DFT results

We ran HSE06 hybrid DFT on rutile-type NiF2 and found that its calculated minimum direct band gap is 5.971 eV and its maximum local spin moment is 1.752 μ_B. Experimentally, NiF2 (P42/mnm) has a band gap of 9.0 eV and an ordered moment of 2 μB (tetragonal, for Ni, 23 K).
We ran GGA-PBEsol on PtPd3Ge2Si2 [Pm] (+2.25% shear strain between [100] and [010]) and found that its DOS near E_F (about ±0.2 eV) is 0.254 states/eV per atom, its E(ε) − E(0) is 1.995 meV per atom and its σ_shear is 1.849 GPa.
We ran GGA-PBE on the lanthanum scandium lutetium oxide LaSc2LuO6 [R3] (remark: doubtful) and found that its harmonic average of the effective mass of holes over crystal directions is 2.315 m₀.
When Fe7Pt8Ni [Cmmm] (at 8 GPa) is calculated with EAM (force field), the volume per atom is 12.4 Å³/atom.
We ran r2SCAN meta-GGA on cubic RbPbI3 [Pm-3m] (on the lattice of CsPbI3) and found that its mean nearest-neighbor separation is 3.437 Å and its average distance from the Rb site to its 12 nearest neighbors is 4.489 Å.
When K2NiF4-type Ba2ZrS4 (-1% biaxial strain in the (001) plane) is calculated with HSE06@PBE, the calculated minimum direct band gap is 1.724 eV.
When a freestanding sheet of TiSnTeSSe2 is calculated with rSCAN, the VBM depth below vacuum is 5.82 eV.
When the cesium zinc tin sulfide Cs6ZnSnS6 [Cm] (-1.2% biaxial strain in the (100) plane) is calculated with GGA-PBEsol, the distance from Sn to its farthest first-shell neighbor is 2.417 Å and the strain along the (100) plane normal is 0.973 %.
When gamma-CuBr [F-43m] (+1% biaxial strain in the (001) plane) is calculated with DFT-LDA, the calculated E_g is 0.34 eV. Experiment gives unstrained CuBr (cubic, F-43m) a band gap of 2.94 eV (293 K).
When the tungsten molybdenum selenide WMoSe4 [P-6m2] (-1.2% biaxial strain in the (0001) plane) is calculated with PBE+D3(BJ), the volume per atom is 19.4 Å³/atom.
We ran PET-OMat-S (machine-learned potential) on TaIrO4 [P21/c] and found that its isotropic shear modulus μ (Hill approximation) is 98.83 GPa, its modulus of elasticity (Hill average) is 260.2 GPa, its Poisson's ratio (Hill) is 0.317, its longitudinal wave velocity of the polycrystalline aggregate is 5.954 km/s, its transverse elastic wave velocity in the polycrystal is 3.084 km/s and its elastic Debye temperature θ_D is 453.4 K.
We ran GGA-PBEsol on the molybdenum titanium telluride MoTiTe4 [P4/mmm] (-0.75% biaxial strain in the (001) plane) and found that its total magnetic moment per atom is 0.38 Bohr magnetons per atom.